| Compound | Space group | Functional | Calculated band gap Eg [eV] |
|---|---|---|---|
| ZrGeO₄ | Cmmm | HSE06@PBE | 3.21 |